formula  space group  case  functional  remark  result
L11 NiCu  R-3m  at 4.5 GPa  r²SCAN+rVV10  doubtful  average DOS within approximately ±0.2 eV of the Fermi level 0.766 states/eV per atom
VNbCN  R3m  (0001) biaxial strain, ε_∥ = -2.4%, ε_⊥ = 0  r²SCAN+rVV10  -  average DOS within approximately ±0.2 eV of the Fermi level 0.393 states/eV per atom; ⟨v_F⟩ 4.948 10⁵ m/s
ordered NiGe0.5Si0.5  Pmc21  -1% [010] uniaxial strain  LDA (VWN)  -  average DOS within approximately ±0.2 eV of the Fermi level 0.266 states/eV per atom
HfZrTiN3  P3m1  +2.4% biaxial strain in the (0001) plane, other dimensions held  DFT-PBEsol  -  average DOS within approximately ±0.2 eV of the Fermi level 0.363 states/eV per atom; strain energy per atom 23.01 meV atom⁻¹; average in-plane stress (σ_xx + σ_yy)/2 (tensile > 0) 13.67 GPa
WReS4  P-6m2  -  DFT (LDA)  -  average DOS within approximately ±0.2 eV of the Fermi level 0.608 states/eV per atom; highest spin magnetic moment among all atomic sites 0.000 μB
BaTi2Sb2S  P4/mmm  -  DFT (r2SCAN)  -  average DOS within approximately ±0.2 eV of the Fermi level 0.549 states/eV per atom; spin polarisation in the vicinity of the Fermi level 46.11 %; highest spin magnetic moment among all atomic sites 0.961 μB
VHfSi2  P21/m  -  PBE+rVV10L  -  average DOS within approximately ±0.2 eV of the Fermi level 0.588 states/eV per atom
ordered Si0.5Ge0.5  P63/mmc  -  GFN1-xTB (tight binding)  -  average DOS within approximately ±0.2 eV of the Fermi level 0.496 states/eV per atom; ⟨v_F⟩ 6.301 10⁵ m/s; ΔE (vs. Cm phase) 378.7 meV atom⁻¹
Co2Pd2SiGe  P-6m2  under an applied pressure of 4 GPa  revPBE  -  average DOS within approximately ±0.2 eV of the Fermi level 0.598 states/eV per atom
Cd2BiBr  R-3m  under an applied pressure of 2 GPa  DFT (LDA)  -  average DOS within approximately ±0.2 eV of the Fermi level 0.316 states/eV per atom; ⟨v_F⟩ 7.868 10⁵ m/s
Ti2SSe2Te  P3m1  -  LAK  -  average DOS within approximately ±0.2 eV of the Fermi level 0.477 states/eV per atom
ordered NiGe0.25Si0.75  R3  (0001)-plane biaxial strain: -2.4%  DFT (LDA)  -  average DOS within approximately ±0.2 eV of the Fermi level 0.386 states/eV per atom